We ran GGA-PBEsol on MgAgAl₄ (C2/m) ((001) in-plane biaxial strain of +1.6%) and found that its lowest zone-center optical phonon frequency (negative if imaginary) is 79.45 1/cm. When RuPdP (F4̄3m) is calculated with PBEsol+DMFT, the long-time d-shell moment in the paramagnet (maximum over sites) is 0.055 Bohr magnetons, the largest instantaneous d-shell magnetic moment is 1.477 Bohr magnetons and the quasiparticle mass enhancement 1/Z is 1.134. We ran MACE-MPA-0 (machine-learned potential) on CsHO (Cmc2₁) ((001) in-plane biaxial strain of -1.5%) and found that its strain energy per atom is 0.418 meV atom⁻¹ and its average in-plane stress (tensile positive) is -0.197 GPa. We ran rMS-RPBEl on Ca₄SbCl₅ (Immm) and found that its volume per atom is 30.4 Å³/atom. We ran GGA-PBEsol on In₃BP₃As (Cm) (remark: without LO-TO splitting) and found that its maximum zone-center phonon frequency (no LO-TO splitting) is 681 1/cm. We ran vdW-DF3-opt2 on Ta6TeS3 (Amm2) and found that its average DOS within approximately ±0.4 eV of the Fermi level is 0.561 states/eV per atom. We ran SOGGA11 on CaTaIr2Al (I-4m2) and found that its average DOS within approximately ±0.2 eV of the Fermi level is 0.679 states/eV per atom. When KHI₂ (R3̄m) is calculated with WC, the volume per atom is 45.8 Å³/atom.